Sc5Se4S (R-3m), spin-orbit: if heavy
functional: r2SCAN meta-GGA
minimum over directions of the phonon-limited resistivity ρ at 300 K (r2SCAN, with SOC correction if any): 57.54 μΩ cm
resistivity along the most resistive direction divided by that along the least resistive (r²SCAN, any spin-orbit correction included): 1.48
phonon contribution to the resistivity at 77 K from Ziman's formula with the r2SCAN functional and any spin-orbit coupling (SOC) correction: 11.93 μΩ cm
phonon-limited TCR at 300 K (r2SCAN, including any SOC correction): 0.352 % per K
Drude momentum relaxation time of electrons at 300 K in r2SCAN, with any spin-orbit coupling correction included: 3.7 fs
bare plasma frequency from the r2SCAN functional, after any correction for spin-orbit effects: 4.51 eV

CaGaN (P4/nmm)
functional: r2SCAN meta-GGA
minimum over directions of the phonon-limited resistivity ρ at 300 K (r2SCAN, with SOC correction if any): 9.93 μΩ cm

WC-type VN (P-6m2)
functional: r2SCAN meta-GGA
minimum over directions of the phonon-limited resistivity ρ at 300 K (r2SCAN, with SOC correction if any): 19.39 μΩ cm

Pd6Cd2B (Fm-3m)
functional: r2SCAN meta-GGA
minimum over directions of the phonon-limited resistivity ρ at 300 K (r2SCAN, with SOC correction if any): 6.34 μΩ cm

RbIn2As2 (C2/m)
functional: r2SCAN meta-GGA
minimum over directions of the phonon-limited resistivity ρ at 300 K (r2SCAN, with SOC correction if any): 30.17 μΩ cm

FeB-type zirconium monogermanide
functional: r2SCAN meta-GGA
minimum over directions of the phonon-limited resistivity ρ at 300 K (r2SCAN, with SOC correction if any): 25.02 μΩ cm

lanthanum monogermanide (Cmcm), spin-orbit: if heavy
functional: r2SCAN meta-GGA
minimum over directions of the phonon-limited resistivity ρ at 300 K (r2SCAN, with SOC correction if any): 46.03 μΩ cm
resistivity along the most resistive direction divided by that along the least resistive (r²SCAN, any spin-orbit correction included): 3.40
phonon contribution to the resistivity at 77 K from Ziman's formula with the r2SCAN functional and any spin-orbit coupling (SOC) correction: 14.09 μΩ cm
phonon-limited TCR at 300 K (r2SCAN, including any SOC correction): 0.348 % per K
Drude momentum relaxation time of electrons at 300 K in r2SCAN, with any spin-orbit coupling correction included: 6.8 fs
bare plasma frequency from the r2SCAN functional, after any correction for spin-orbit effects: 3.14 eV

Li3CaGa2 (C2/m)
functional: r2SCAN meta-GGA
minimum over directions of the phonon-limited resistivity ρ at 300 K (r2SCAN, with SOC correction if any): 23.67 μΩ cm

CsCl-type nickel monosilicide
functional: r2SCAN meta-GGA
minimum over directions of the phonon-limited resistivity ρ at 300 K (r2SCAN, with SOC correction if any): 19.46 μΩ cm

YSc2O4 (Cmcm)
functional: r2SCAN meta-GGA
minimum over directions of the phonon-limited resistivity ρ at 300 K (r2SCAN, with SOC correction if any): 25.93 μΩ cm

D0a Cu3Al
functional: r2SCAN meta-GGA
minimum over directions of the phonon-limited resistivity ρ at 300 K (r2SCAN, with SOC correction if any): 3.48 μΩ cm

La4N3F (Cmmm)
functional: r2SCAN meta-GGA
minimum over directions of the phonon-limited resistivity ρ at 300 K (r2SCAN, with SOC correction if any): 27.45 μΩ cm